Q: What does RPBE//rev-vdW-DF2 give for Ni(tmeda)Cl2 adsorbed on Al-terminated Ni2Al3(10-11) (tmeda: tetramethylethylenediamine) (remark: the same calculation in rev-vdW-DF2 missed its lab check on binding energies; may be bound too weakly, as this method favours another spin)?
A: The harmonic Gibbs free energy of adsorption at 10 Pa and 200 °C is -1.75 eV, the harmonic Gibbs free energy of adsorption at 10 Pa and 300 °C is -1.47 eV and the harmonic Gibbs free energy of adsorption at 10 Pa and 400 °C is -1.20 eV.

Q: What does rev-vdW-DF2 give for CHCCCH adsorbed on the Rh(100) surface (remark: this method missed its lab check on binding energies)?
A: The harmonic Gibbs free energy of adsorption at 10 Pa and 200 °C is -3.70 eV, the harmonic Gibbs free energy of adsorption at 10 Pa and 300 °C is -3.41 eV and the harmonic Gibbs free energy of adsorption at 10 Pa and 400 °C is -3.13 eV.

Q: What does r2SCAN+rVV10//rev-vdW-DF2 give for Al(CH3CH(CH2)CH3)2I adsorbed on Al/Cu-terminated η2-CuAl(001) (axes b < c < a) (remark: the same calculation in rev-vdW-DF2 missed its lab check on binding energies)?
A: The harmonic Gibbs free energy of adsorption at 10 Pa and 200 °C is -0.67 eV, the harmonic Gibbs free energy of adsorption at 10 Pa and 300 °C is -0.36 eV and the harmonic Gibbs free energy of adsorption at 10 Pa and 400 °C is -0.06 eV.

Task: estimate the optB88-vdW//rev-vdW-DF2 result for HCN on Al-terminated NiAl(100) (remark: the same calculation in rev-vdW-DF2 missed its lab check on binding energies).
Answer: harmonic Gibbs free energy of adsorption at 10 Pa and 200 °C -1.26 eV, harmonic Gibbs free energy of adsorption at 10 Pa and 300 °C -1.00 eV and harmonic Gibbs free energy of adsorption at 10 Pa and 400 °C -0.74 eV

Q: What does rev-vdW-DF2 give for Si/Ti-terminated C54-TiSi2(131) (axes a < b < c) with adsorbed cyclo[CH(SiCl3)CHCHCHCH] (remark: this method missed its lab check on binding energies; some starts fell apart, so it may be short-lived)?
A: The harmonic Gibbs free energy of adsorption at 10 Pa and 200 °C is -0.46 eV, the harmonic Gibbs free energy of adsorption at 10 Pa and 300 °C is -0.16 eV and the harmonic Gibbs free energy of adsorption at 10 Pa and 400 °C is 0.14 eV.